DFT results

Task: estimate the r2SCAN result for Ti8MoSi2 (C2/m).
Answer: mean Bader charge (Ti) 0.83 e, mean Bader charge (Mo) -2.18 e and mean Bader charge (Si) -2.23 e

Q: What does r2SCAN give for Pd2Pt5Si3 (Cmc21)?
A: The mean Bader charge (Pd) is -0.06 e, the mean Bader charge (Pt) is -0.88 e and the mean Bader charge (Si) is 1.50 e.

Task: estimate the r2SCAN+rVV10 result for C14H10O6S (P21/m).
Answer: mean Bader charge (C) 0.20 e, mean Bader charge (H) 0.22 e, mean Bader charge (O) -1.28 e and mean Bader charge (S) 2.66 e

Task: estimate the r2SCAN result for Hf3Zr3IrBi2 (P-62m).
Answer: mean Bader charge (Hf) 1.09 e, mean Bader charge (Zr) 1.03 e, mean Bader charge (Ir) -2.95 e and mean Bader charge (Bi) -1.70 e

Task: estimate the r2SCAN+U result for beta-NiC2O4.
Answer: mean Bader charge (Ni) 1.41 e, mean Bader charge (C) 1.78 e and mean Bader charge (O) -1.24 e

Task: estimate the r2SCAN result for Ag3SeS (P-1).
Answer: mean Bader charge (Ag) 0.39 e, mean Bader charge (Se) -0.50 e and mean Bader charge (S) -0.67 e

Q: What does r2SCAN give for LaCu4Zn8 (I4/mmm)?
A: The mean Bader charge (La) is 1.40 e, the mean Bader charge (Cu) is -0.29 e and the mean Bader charge (Zn) is -0.03 e.

Task: estimate the r2SCAN result for SrMnRuP2 (I-4m2).
Answer: mean Bader charge (Sr) 1.43 e, mean Bader charge (Mn) 0.75 e, mean Bader charge (Ru) -0.22 e and mean Bader charge (P) -0.98 e

Task: estimate the r2SCAN+rVV10 result for La6Sb2As3Te (C2/m).
Answer: mean Bader charge (La) 1.62 e, mean Bader charge (Sb) -1.61 e, mean Bader charge (As) -1.73 e and mean Bader charge (Te) -1.32 e

Task: estimate the r2SCAN result for Hf2CuAl (Amm2).
Answer: mean Bader charge (Hf) 1.04 e, mean Bader charge (Cu) -1.72 e and mean Bader charge (Al) -0.37 e

Q: What does r2SCAN give for Hf2ON2 (C2/m)?
A: The mean Bader charge (Hf) is 2.49 e, the mean Bader charge (O) is -1.36 e and the mean Bader charge (N) is -1.81 e.

Task: estimate the r2SCAN+rVV10 result for K3NbBr2Cl6 (C2/m).
Answer: mean Bader charge (K) 0.87 e, mean Bader charge (Nb) 2.47 e, mean Bader charge (Br) -0.82 e and mean Bader charge (Cl) -0.57 e

Q: What does r2SCAN give for Ti3Mn5B2 (P4/mbm)?
A: The mean Bader charge (Ti) is 1.23 e, the mean Bader charge (Mn) is -0.28 e and the mean Bader charge (B) is -1.15 e.

Task: estimate the r2SCAN result for MgAg3Zn (C2/c).
Answer: mean Bader charge (Mg) 1.58 e, mean Bader charge (Ag) -0.54 e and mean Bader charge (Zn) 0.04 e

Q: What does r2SCAN give for YCo4Sn2Ge4 (I-42m)?
A: The mean Bader charge (Y) is 1.71 e, the mean Bader charge (Co) is -0.36 e, the mean Bader charge (Sn) is 0.24 e and the mean Bader charge (Ge) is -0.19 e.

Q: What does r2SCAN give for La2YGaN (P4/mmm)?
A: The mean Bader charge (La) is 1.25 e, the mean Bader charge (Y) is 1.45 e, the mean Bader charge (Ga) is -2.02 e and the mean Bader charge (N) is -1.95 e.